Simulation summary

Within r2SCAN meta-GGA, H_i point defect near the interface of a-La2O3 on a-SiO2 (depth of 1.8 Å in amorphous La2O3 from interface 2, 1 O neighbor(s) in charge state +1, 3 La neighbor(s) in charge state -1) (remark: one site in one model; a metastable level in HSE06; the H stays a proton, with its electrons on the stack's own atoms; not converged with the cell's size; the same calculation in HSE06 missed its lab check) is found to have a thermodynamic transition level ε(0/-1) relative to the valence band maximum of amorphous La2O3 of 1.07 eV.
H_i point defect near the interface of a-La2O3 on a-HfO2 (site in a-La2O3 at 0.7 Å from interface no. 1, bound to 1 O in the +1 state and to 1 Hf plus 2 La in the -1 state) was studied in TASK (remark: one site in one model; a metastable level in HSE06; its depth differs with its charge; the same calculation in HSE06 missed its lab check), where its thermodynamic transition level ε(+1/0) relative to the valence band maximum of amorphous La2O3 equals 4.05 eV.